{"compound": "Pb3Zn2S2Te3", "space_group": "No. 8", "system": "(010)-oriented surface, 8.2 Å film", "method": "HISS+SOC", "computed VBM–CBM gap [eV]": 1.36}
{"compound": "RuH", "space_group": "Fm-3m", "system": "(110) surface, 11.2 Å film", "method": "HSE06", "computed VBM–CBM gap [eV]": 0.00}
{"compound": "Cd4Zn2SeS3Te2", "space_group": "No. 8", "method": "PBEsol+D3(BJ)", "computed VBM–CBM gap [eV]": 0.00}
{"compound": "Hf2MnFe3", "space_group": "No. 166", "method": "HSE06", "computed VBM–CBM gap [eV]": 0.00}
{"compound": "PtAg3", "space_group": "C2/m", "method": "BEEF-vdW", "computed VBM–CBM gap [eV]": 0.00}
{"compound": "ordered In0.25Al0.625Ga0.125Sb0.25As0.75", "space_group": "No. 42", "method": "HSE06", "computed VBM–CBM gap [eV]": 1.38}
{"compound": "Sr2CaAu", "space_group": "No. 62", "system": "(010)-oriented surface, 10.3 Å film", "method": "r2SCAN", "computed VBM–CBM gap [eV]": 0.00}
{"compound": "VCrFe2", "space_group": "F-43m", "method": "SOGGA", "computed VBM–CBM gap [eV]": 0.00}
{"compound": "Ta2Mo", "space_group": "No. 12", "method": "r2SCAN+SOC", "computed VBM–CBM gap [eV]": 0.00}
{"compound": "TaVMo", "space_group": "No. 74", "method": "BLYP", "computed VBM–CBM gap [eV]": 0.00}
{"compound": "Ti6C2N", "space_group": "P42/mnm", "system": "(101) surface, 8.7 Å film", "method": "HSE12s", "computed VBM–CBM gap [eV]": 0.00}
{"compound": "Zr2CuGe4", "space_group": "Cmcm", "method": "PBEsol", "computed VBM–CBM gap [eV]": 0.00}
{"compound": "CaHg2", "space_group": "No. 191", "system": "(11-20)-oriented surface, 9.8 Å film", "method": "TASK", "computed VBM–CBM gap [eV]": 0.00}
{"compound": "NiCu8", "space_group": "I4/mmm", "system": "(001) surface, 5.3 Å film", "method": "r2SCAN+rVV10", "computed VBM–CBM gap [eV]": 0.00}
{"compound": "ScSH", "space_group": "No. 187", "system": "(11-20)-oriented surface, 3.5 Å film", "method": "r2SCAN+D3(BJ)-ATM", "computed VBM–CBM gap [eV]": 0.77}
{"compound": "ZrPd5Ag2", "space_group": "No. 139", "system": "(100)-oriented surface, 8.1 Å film", "method": "HSE12", "computed VBM–CBM gap [eV]": 0.00}
{"compound": "Ti2AlO5", "space_group": "No. 63", "method": "HSE06", "computed VBM–CBM gap [eV]": 0.00}
{"compound": "WCr5", "space_group": "No. 12", "method": "HSE06", "computed VBM–CBM gap [eV]": 0.00}
{"compound": "EuHg3", "space_group": "No. 194", "method": "HSE06", "remark": "not the ground state", "computed VBM–CBM gap [eV]": 0.00}
{"compound": "AuBi", "system": "(110) thin film, about 10 Å thick", "method": "HSE06", "computed VBM–CBM gap [eV]": 0.00}
{"compound": "TiVMo2N4", "space_group": "No. 156", "system": "(11-20)-oriented surface, 7.0 Å film", "method": "AM05", "computed VBM–CBM gap [eV]": 0.00}
{"compound": "CsF2", "space_group": "No. 139", "system": "(001)-oriented surface, 10.7 Å film", "method": "HSE06", "computed VBM–CBM gap [eV]": 0.00}
{"compound": "CsMgBr3", "space_group": "No. 194", "system": "(10-10)-oriented surface, 13.1 Å film", "method": "HSE06", "computed VBM–CBM gap [eV]": 5.34}
{"compound": "RhCo", "space_group": "No. 99", "method": "PBEsol", "computed VBM–CBM gap [eV]": 0.00}
{"compound": "rock-salt SrS", "system": "(001)-oriented surface, 12.0 Å film", "method": "HSE06", "computed VBM–CBM gap [eV]": 3.55, "experiment": "bulk SrS (Fm-3m): band gap 4.1 eV (298 K)"}
{"compound": "ZnAlAsSe", "space_group": "No. 160", "method": "HSE12s", "computed VBM–CBM gap [eV]": 2.52}
{"compound": "Sr5Mg", "system": "(10-10) film, about 12 Å thick ({11-20} on the underlying hexagonal axes), with Ba for the outermost Sr", "method": "PBEsol", "computed VBM–CBM gap [eV]": 0.00}
{"compound": "InAl2As3", "space_group": "No. 31", "method": "GW (G₀W₀@r2SCAN)", "computed VBM–CBM gap [eV]": 1.53}
{"compound": "RbLiCdS2", "space_group": "No. 12", "method": "HSE06", "computed VBM–CBM gap [eV]": 2.92}
{"compound": "PdPtGe", "space_group": "No. 186", "system": "(10-10)-oriented surface, 10.6 Å film", "method": "HSE06", "computed VBM–CBM gap [eV]": 0.00}
{"compound": "FePSe", "space_group": "No. 14", "method": "HISS", "computed VBM–CBM gap [eV]": 1.15}
{"compound": "ZnInAsSe", "space_group": "No. 160", "method": "HISS", "computed VBM–CBM gap [eV]": 1.30}